1. NaCuSe (space group P-6m2): SevenNet-l3i5 (machine-learned potential) VRH shear modulus G 14.29 GPa, Young's modulus (Voigt–Reuss–Hill average) 38.37 GPa, C11 124.3 GPa, C12 72.95 GPa, C13 10.82 GPa, C33 33.30 GPa
2. NaAgHgGeSSe3 (space group P1): PET-OMat-S (machine-learned potential) VRH shear modulus G 10.20 GPa, Young's modulus (Voigt–Reuss–Hill average) 27.61 GPa, highest Gamma-point phonon wavenumber of the calculated cell 338.7 cm-1, Hill-averaged Poisson ratio 0.354, polycrystalline longitudinal sound velocity 2.985 km/s, isotropic aggregate VS 1.419 km/s
3. Ti5Fe (space group P4/mmm): PET-OMat-S (machine-learned potential) VRH shear modulus G 48.69 GPa, Young's modulus (Voigt–Reuss–Hill average) 128.4 GPa, C11 215.8 GPa, C12 65.59 GPa, C13 82.80 GPa, C33 169.5 GPa
4. Ti5CuAl4 (space group P4/mmm): EAM (force field) VRH shear modulus G 25.63 GPa, Young's modulus (Voigt–Reuss–Hill average) 69.12 GPa, C11 133.4 GPa, C12 44.10 GPa, C13 64.14 GPa, C33 82.60 GPa
5. Ru5Ir (space group P-62m): DFT (PBEsol) VRH shear modulus G 218.3 GPa, Young's modulus (Voigt–Reuss–Hill average) 543.8 GPa, C11 648.1 GPa, C12 202.3 GPa, C13 196.9 GPa, C33 722.3 GPa
6. InGeGaTe3 (space group I4mm): DFT (PBEsol) VRH shear modulus G 9.64 GPa, Young's modulus (Voigt–Reuss–Hill average) 26.83 GPa, C11 92.78 GPa, C12 57.14 GPa, C13 25.53 GPa, C33 36.29 GPa
7. Na2AgBi (space group Cmcm): PET-OMAD-S+D3(BJ) (machine-learned potential) VRH shear modulus G 17.36 GPa, Young's modulus (Voigt–Reuss–Hill average) 43.55 GPa, Hill-averaged Poisson ratio 0.254, polycrystalline longitudinal sound velocity 2.934 km/s, isotropic aggregate VS 1.684 km/s, elastic-constant Debye temperature TD 191.5 K
8. ZnHgS2 (space group P3m1): SevenNet-l3i5+D3(BJ) (machine-learned potential) VRH shear modulus G 17.41 GPa, Young's modulus (Voigt–Reuss–Hill average) 47.85 GPa, C11 84.17 GPa, C12 53.07 GPa, C13 46.51 GPa, C33 115.5 GPa
9. NaLiBe2As2 (space group P-3m1): AM05 VRH shear modulus G 35.67 GPa, Young's modulus (Voigt–Reuss–Hill average) 85.06 GPa, C11 171.5 GPa, C12 39.49 GPa, C13 13.71 GPa
10. Zn4Pt2InAl (space group P-6m2): PET-OMAD-S (machine-learned potential) VRH shear modulus G 28.82 GPa, Young's modulus (Voigt–Reuss–Hill average) 80.16 GPa, C11 189.4 GPa, C12 142.3 GPa, C13 59.95 GPa, C33 205.6 GPa
11. Be2SnGeP4 (space group I-4): PET-OMat-S+D3(BJ) (machine-learned potential) VRH shear modulus G 56.25 GPa, Young's modulus (Voigt–Reuss–Hill average) 137.5 GPa, C11 135.6 GPa, C12 55.81 GPa, C13 55.90 GPa, C33 136.7 GPa
12. AuCoS2 (space group P63/mmc): DFT (PBEsol) VRH shear modulus G 45.27 GPa, Young's modulus (Voigt–Reuss–Hill average) 121.3 GPa, C11 171.8 GPa, C12 69.72 GPa, C13 88.97 GPa
13. ZnAlPTe (space group R3m): PET-OMat-S (machine-learned potential) VRH shear modulus G 30.25 GPa, Young's modulus (Voigt–Reuss–Hill average) 77.61 GPa, C11 108.3 GPa, C12 37.60 GPa, C13 31.60 GPa, C33 118.0 GPa
14. TiAuSi2 (space group P4/mmm): SevenNet-0 (machine-learned potential) (remark: doubtful: it relaxed to a cell whose proportions differ from the given one's by over 8%) VRH shear modulus G 26.64 GPa, Young's modulus (Voigt–Reuss–Hill average) 74.52 GPa, C11 146.0 GPa, C12 98.17 GPa, C13 115.0 GPa, C33 165.4 GPa
15. SrScRu2Ge2 (space group P4mm): PET-OMAD-S (machine-learned potential) VRH shear modulus G 31.87 GPa, Young's modulus (Voigt–Reuss–Hill average) 81.17 GPa, C11 147.1 GPa, C12 45.94 GPa, C13 39.63 GPa, C33 56.51 GPa
16. CuTaSn (space group P63/mmc): PET-OMat-S (machine-learned potential) VRH shear modulus G 36.34 GPa, Young's modulus (Voigt–Reuss–Hill average) 100.0 GPa, Hill-averaged Poisson ratio 0.376
17. AlGa3Sb2Bi2 (space group Fmm2): MACE-MPA-0 (machine-learned potential) VRH shear modulus G 21.00 GPa, Young's modulus (Voigt–Reuss–Hill average) 54.93 GPa, highest Gamma-point phonon wavenumber of the calculated cell 270.1 cm-1, mixing energy relative to Ga2SbBi and Al2SbBi in the P-4m2 structure -1.520 meV/atom, Hill-averaged Poisson ratio 0.308, polycrystalline longitudinal sound velocity 3.565 km/s
18. LaYSe4 (space group C2/m): HSE06 hybrid DFT VRH shear modulus G 20.64 GPa, Young's modulus (Voigt–Reuss–Hill average) 55.41 GPa, highest Gamma-point phonon wavenumber of the calculated cell 294.7 cm-1, Hill-averaged Poisson ratio 0.342, polycrystalline longitudinal sound velocity 4.029 km/s, isotropic aggregate VS 1.974 km/s
19. ZnGa6SnN8 (space group P-42m): PET-OMat-S (machine-learned potential) VRH shear modulus G 93.76 GPa, Young's modulus (Voigt–Reuss–Hill average) 233.8 GPa, C11 234.1 GPa, C12 116.7 GPa, C13 114.9 GPa, C33 224.9 GPa
20. CdZn5STe2Se3 (space group Cm): PET-OMAD-S (machine-learned potential) VRH shear modulus G 23.81 GPa, Young's modulus (Voigt–Reuss–Hill average) 62.59 GPa, highest Gamma-point phonon wavenumber of the calculated cell 297.9 cm-1, mixing energy relative to CdZn5SSe5 and CdZn5STe5 in the Cm structure 11.90 meV/atom, Hill-averaged Poisson ratio 0.315, polycrystalline longitudinal sound velocity 4.022 km/s
21. TiNi2P2 (space group P-3m1): MACE-MPA-0 (machine-learned potential) VRH shear modulus G 68.83 GPa, Young's modulus (Voigt–Reuss–Hill average) 178.4 GPa, C11 231.4 GPa, C12 106.0 GPa, C13 96.44 GPa, C33 253.1 GPa
22. Hg7S4Te3 (space group R3m): DFT (PBEsol) VRH shear modulus G 14.80 GPa, Young's modulus (Voigt–Reuss–Hill average) 40.35 GPa, C11 74.09 GPa, C12 37.23 GPa, C13 34.63 GPa, C33 81.88 GPa
23. In7NP6 (space group I-4m2): DFT (PBEsol) VRH shear modulus G 33.05 GPa, Young's modulus (Voigt–Reuss–Hill average) 86.10 GPa, C11 126.3 GPa, C12 36.48 GPa, C13 58.21 GPa
24. zinc-blende ZnS (space group F-43m): DFT (PBEsol) VRH shear modulus G 34.95 GPa, Young's modulus (Voigt–Reuss–Hill average) 91.38 GPa, C11 107.2 GPa, C12 64.97 GPa, C44 48.98 GPa [measured: shear modulus = 33 GPa (cubic, 293 K, polycrystal average from single-crystal data), Young's modulus = 75 GPa (zincblende), C11 = 104.6 GPa (zincblende, 300 K), C12 = 64.6 GPa (cubic), C44 = 46 GPa (cubic)]
25. Pb3ZnSe2Te2 (space group Amm2): PET-OMAD-S (machine-learned potential) VRH shear modulus G 16.75 GPa, Young's modulus (Voigt–Reuss–Hill average) 43.81 GPa, Hill-averaged Poisson ratio 0.307, polycrystalline longitudinal sound velocity 2.815 km/s, isotropic aggregate VS 1.484 km/s, elastic-constant Debye temperature TD 159.0 K
26. Mg2ScPb (space group P4/mmm): PET-OMAD-S (machine-learned potential) VRH shear modulus G 31.72 GPa, Young's modulus (Voigt–Reuss–Hill average) 76.97 GPa, C11 83.63 GPa, C12 42.59 GPa, C13 19.97 GPa, C33 75.09 GPa
27. Cs5HBr4 (space group I4/m): DFT (PBEsol) VRH shear modulus G 5.78 GPa, Young's modulus (Voigt–Reuss–Hill average) 14.78 GPa, C11 23.91 GPa, C12 6.08 GPa, C13 2.99 GPa, C33 28.41 GPa
28. ZnLaLuSiO6 (space group R3): SevenNet-0 (machine-learned potential) VRH shear modulus G 65.00 GPa, Young's modulus (Voigt–Reuss–Hill average) 171.8 GPa, C11 274.1 GPa, C12 139.2 GPa, C13 90.41 GPa, C33 259.9 GPa
29. WPdNi4 (space group F-43m): EAM (force field) VRH shear modulus G 74.25 GPa, Young's modulus (Voigt–Reuss–Hill average) 197.7 GPa, C11 278.3 GPa, C12 153.3 GPa, C44 83.31 GPa, Hill-averaged Poisson ratio 0.331
30. KNa3Te2 (space group P-4m2): DFT (PBEsol) VRH shear modulus G 8.11 GPa, Young's modulus (Voigt–Reuss–Hill average) 21.19 GPa, C11 30.38 GPa, C12 12.29 GPa, C13 11.96 GPa
31. Rh2Ni2Mg3In (space group Fmmm): MACE-MPA-0 (machine-learned potential) VRH shear modulus G 49.80 GPa, Young's modulus (Voigt–Reuss–Hill average) 129.8 GPa, highest Gamma-point phonon wavenumber of the calculated cell 301.0 cm-1, mixing energy relative to RhNiMg2 and RhNiIn2 in the P4/mmm structure -50.26 meV/atom, Hill-averaged Poisson ratio 0.303, polycrystalline longitudinal sound velocity 5.016 km/s
32. Cu2STe (space group P-4m2): MACE-MPA-0 (machine-learned potential) VRH shear modulus G 15.24 GPa, Young's modulus (Voigt–Reuss–Hill average) 42.21 GPa, C11 74.81 GPa, C12 45.62 GPa, C13 56.85 GPa, C33 86.93 GPa